DFT (r2SCAN) predicts that tetragonal Ba3HfO5 (I-42m, No. 121) has a mass per unit volume of 6.66 g/cc and a cohesive energy of 6.15 eV atom⁻¹. As measured, CsLuO2 (phase not stated) has a density of 7.8 g/cm³. DFT (r2SCAN) gives CsLuO2 (P63/mmc) a mass per unit volume of 8.00 g/cc, an E_hull (compound itself excluded from the hull) of 5 meV/atom and a cohesive energy of 5.54 eV atom⁻¹. DFT (r2SCAN) gives tetragonal Co8Au (I4/mmm, No. 139) a mass per unit volume of 10.65 g/cc, an E_hull (compound itself excluded from the hull) of 91 meV/atom, a cohesive energy of 4.49 eV atom⁻¹ and a DOS at the Fermi level of 0.64 per eV per atom. DFT (r2SCAN) gives orthorhombic BaLaCuTe3 (Cmcm, No. 63) a mass per unit volume of 5.90 g/cc, an E_hull (compound itself excluded from the hull) of -16 meV/atom and a cohesive energy of 4.31 eV atom⁻¹.